First-principles data

* Co4NiSi10 (space group C2/m): optB88-vdW electronic density of states near the Fermi level (within about 0.4 eV) 0.290 states/eV per atom
* Hf<sub>3</sub>Mg<sub>2</sub>Ba<sub>3</sub>Sb<sub>10</sub> (space group Amm2): revPBE electronic density of states near the Fermi level (within about 0.4 eV) 0.546 states/eV per atom
* WVTi<sub>2</sub>Si<sub>8</sub> (space group C222), biaxially strained by -3% in the (001) plane: GGA-PBE electronic density of states near the Fermi level (within about 0.4 eV) 0.363 states/eV per atom, strain energy E<sub>s</sub> 34.37 meV per atom, mean in-plane stress σ<sub>∥</sub> (positive = tensile) -13.97 GPa
* WHf<sub>3</sub>O<sub>8</sub> (space group Pmmm), biaxially strained by +3% in the (001) plane: GGA-PBEsol (remark: doubtful: the average over energy may be far from the value at the Fermi level itself, and can even change the other way) electronic density of states near the Fermi level (within about 0.4 eV) 0.418 states/eV per atom
* hexagonal pentatantalum trisilicide (space group P6<sub>3</sub>/mcm), biaxially strained by +2% in the (0001) plane: GGA-PBEsol electronic density of states near the Fermi level (within about 0.4 eV) 0.668 states/eV per atom
* TaNb5N6 (space group C2/m), +1% biaxial strain in the (001) plane: optB88-vdW electronic density of states near the Fermi level (within about 0.4 eV) 0.392 states/eV per atom
* Sn<sub>2</sub>Cu<sub>3</sub>Ag<sub>3</sub> (space group Pm), +1.6% [001] uniaxial strain, lateral dimensions fixed: GGA-PBEsol electronic density of states near the Fermi level (within about 0.4 eV) 0.264 states/eV per atom, strain energy E<sub>s</sub> 1.635 meV per atom, σ (uniaxial, tension positive) 2.181 GPa
* HgMnBa<sub>2</sub>S<sub>4</sub> (space group P4/mmm), ferromagnetic (110) planes stacked antiferromagnetically: GGA-PBE electronic density of states near the Fermi level (within about 0.4 eV) 0.223 states/eV per atom, largest local magnetic moment (spin contribution) 3.673 μ_B, E − E<sub>FM</sub> (FM-initialized reference) 48.87 meV per Mn atom
* Ni<sub>7</sub>La<sub>2</sub> (space group R-3m), biaxially strained by -1% in the (0001) plane: GGA-PBEsol electronic density of states near the Fermi level (within about 0.4 eV) 0.905 states/eV per atom, strain energy E<sub>s</sub> 2.300 meV per atom, mean in-plane stress σ<sub>∥</sub> (positive = tensile) -2.507 GPa
* TiTa2NbCo8 (space group R3m): GGA-PBEsol electronic density of states near the Fermi level (within about 0.4 eV) 1.411 states/eV per atom, spin polarization ratio near the Fermi energy -6.00 %, largest local magnetic moment (spin contribution) 0.220 μ_B
* ZrTiCu2 (space group Cm), -0.5% uniaxial strain along [001]: GGA-PBEsol electronic density of states near the Fermi level (within about 0.4 eV) 1.095 states/eV per atom, spin polarization ratio near the Fermi energy 0.45 %, largest local magnetic moment (spin contribution) 0.335 μ_B, strain energy E<sub>s</sub> 0.052 meV per atom, σ (uniaxial, tension positive) -0.283 GPa
* NbZrHf<sub>2</sub>O<sub>8</sub> (space group Pmm2), +2% [100] uniaxial strain, lateral dimensions fixed: GGA-PBE (remark: doubtful) electronic density of states near the Fermi level (within about 0.4 eV) 0.255 states/eV per atom
* Nb<sub>2</sub>Sr<sub>3</sub>S<sub>7</sub> (space group C2/m): r2SCAN meta-GGA electronic density of states near the Fermi level (within about 0.4 eV) 0.248 states/eV per atom
* Ti<sub>3</sub>ZrN<sub>4</sub> (space group Cmmm), ε_[100] = +1%, uniaxial: GGA-PBE electronic density of states near the Fermi level (within about 0.4 eV) 0.417 states/eV per atom, strain energy E<sub>s</sub> 1.219 meV per atom, σ (uniaxial, tension positive) 3.888 GPa
* TaZrAlC<sub>3</sub> (space group C2/m): r2SCAN meta-GGA electronic density of states near the Fermi level (within about 0.4 eV) 0.174 states/eV per atom
* Ag<sub>3</sub>LiO<sub>2</sub> (space group Pn-3m), lattice fixed to that of Na<sub>3</sub>LiO<sub>2</sub>: GGA-PBEsol electronic density of states near the Fermi level (within about 0.4 eV) 0.532 states/eV per atom
* Co<sub>9</sub>MoTa<sub>2</sub> (space group R3m), biaxially strained by -0.8% in the (0001) plane: GGA-PBEsol electronic density of states near the Fermi level (within about 0.4 eV) 0.968 states/eV per atom, strain energy E<sub>s</sub> 2.770 meV per atom, mean in-plane stress σ<sub>∥</sub> (positive = tensile) -4.819 GPa
* PtTiSe<sub>4</sub> (space group P2<sub>1</sub>/m), lattice fixed to that of SnPtSe<sub>4</sub>: rev-vdW-DF2 (remark: doubtful) electronic density of states near the Fermi level (within about 0.4 eV) 0.365 states/eV per atom
* AgInPBr (space group P2/m), at 1.5 GPa: GGA-PBEsol electronic density of states near the Fermi level (within about 0.4 eV) 0.278 states/eV per atom
* pyrite-type rhodium ditelluride: r2SCAN meta-GGA electronic density of states near the Fermi level (within about 0.4 eV) 0.617 states/eV per atom
* NiMnSb (space group I-4m2): GGA-PBEsol (remark: not the ground state) electronic density of states near the Fermi level (within about 0.4 eV) 0.571 states/eV per atom, largest local magnetic moment (spin contribution) 3.710 μ_B [experiment: NiMnSb (half-Heusler, F-43m): ordered moment 3.85 μB (for Mn, spin moment only, XMCD sum rules)]
* Nb<sub>3</sub>TiSi<sub>2</sub>C<sub>6</sub> (space group P3m1): DFT-LDA electronic density of states near the Fermi level (within about 0.4 eV) 0.310 states/eV per atom
* W2MoReS8 (space group Pmm2), +0.75% biaxial strain in the (010) plane: GFN1-xTB (tight binding) (remark: doubtful: it relaxed to a cell whose proportions differ from the given one's by over 8%) electronic density of states near the Fermi level (within about 0.4 eV) 0.215 states/eV per atom, strain energy E<sub>s</sub> 1.069 meV per atom, mean in-plane stress σ<sub>∥</sub> (positive = tensile) 1.410 GPa
* VMo<sub>2</sub>WSe<sub>8</sub> (space group P-6m2): PBE+D3(BJ) electronic density of states near the Fermi level (within about 0.4 eV) 0.172 states/eV per atom, spin polarization ratio near the Fermi energy -21.61 %, largest local magnetic moment (spin contribution) 0.792 μ_B
* RuSn<sub>2</sub>Ba<sub>3</sub>O<sub>9</sub> (space group P-3m1): GGA-PBE (remark: doubtful) electronic density of states near the Fermi level (within about 0.4 eV) 0.247 states/eV per atom, spin polarization ratio near the Fermi energy -85.61 %
* TaPt4S10 (space group C2/m), -3% biaxial strain in the (100) plane, other dimensions held: vdW-DF-cx (remark: doubtful) electronic density of states near the Fermi level (within about 0.4 eV) 0.263 states/eV per atom
* HfV2TiSi8 (space group Cm), on the lattice of HfZr2TiSi8: r2SCAN meta-GGA electronic density of states near the Fermi level (within about 0.4 eV) 0.483 states/eV per atom
* V<sub>5</sub>HfCN<sub>5</sub> (space group P3m1), biaxially strained by -3.6% in the (0001) plane: DFT-LDA electronic density of states near the Fermi level (within about 0.4 eV) 0.475 states/eV per atom, strain energy E<sub>s</sub> 45.53 meV per atom, mean in-plane stress σ<sub>∥</sub> (positive = tensile) -24.33 GPa
* MoWGeSi<sub>3</sub> (space group P4mm): LAK electronic density of states near the Fermi level (within about 0.4 eV) 0.102 states/eV per atom
* Ta<sub>4</sub>BC (space group P4/mcc): MS2 electronic density of states near the Fermi level (within about 0.4 eV) 0.423 states/eV per atom
* Mo6SbS8 (space group R-3): rev-vdW-DF2 electronic density of states near the Fermi level (within about 0.4 eV) 0.398 states/eV per atom
* VTiO<sub>4</sub> (space group P2<sub>1</sub>/c), biaxially strained by -1% in the (001) plane: DFT-LDA electronic density of states near the Fermi level (within about 0.4 eV) 0.433 states/eV per atom, spin polarization ratio near the Fermi energy 86.97 %, largest local magnetic moment (spin contribution) 1.035 μ_B